Simulation summary

Task: estimate the DFT (r2SCAN) result for Cu3Ti-type Cu3Sn(100) (6.4 Å thin film).
Answer: workfunction 4.65 eV